Calculated properties

We ran DFT (r2SCAN) on a neutral Cd-site vacancy in trigonal Hg2CdSeTe2 [P3m1, trigonal] (24-atom supercell, elemental reference states) and found that its defect formation energy is 2.64 eV. When a neutral As-site vacancy (6-fold site) in a sheet of arsenic selenide (As2Se3) (Se-rich limit, 30-atom supercell) is calculated with DFT (PBE), the defect formation energy is 2.23 eV. When a neutral Ge-site vacancy (site 4 of 7) in rhombohedral ordered Ge0.875Si0.125 [R3m, rhombohedral] (Ge-rich limit, 32-atom supercell) is calculated with DFT (PBEsol) (remark: doubtful), the defect formation energy is 2.13 eV. When a neutral Cl vacancy in Ca3AsCl3 [Pm-3m] (28-atom cell, from the pure elements) is calculated with AM05 (remark: doubtful: it includes the strain energy of another functional's geometry), the defect formation energy is 4.36 eV. When a neutral H interstitial in In5GaN6 [P3m1] (36-atom cell, from the pure elements) is calculated with BLYP (remark: doubtful: it includes the strain energy of another functional's geometry), the defect formation energy is 0.62 eV. When neutral interstitial H in α-LiH2N (64-atom supercell, elemental reference states) is calculated with DFT (r2SCAN) (remark: doubtful: it includes the strain energy of another functional's geometry), the defect formation energy is 2.44 eV. We ran DFT (PBE) on a neutral Ru-site vacancy (site 1 of 4) in orthorhombic ordered W0.5Mo0.5Ru3 [Amm2, orthorhombic] (-4.5% biaxial (11-20) strain, 32-atom supercell, elemental reference states) and found that its defect formation energy is 1.57 eV. We ran PBE+D3(BJ) on a neutral Cu-site vacancy in tetragonal CuSr2O2Br2 [I4/mmm, tetragonal] (35-atom supercell, elemental reference states) (remark: doubtful) and found that its defect formation energy is 1.25 eV.